Calculated properties

[r2SCAN meta-GGA] Li₃TiCo₈Si₄ in Pm-3m, cubic (remark: doubtful: it includes the strain energy of another functional's geometry): enthalpy of mixing ΔH_mix from the Fm-3m end members TiCo₂Si and LiCo₂Si = -8.107 meV/atom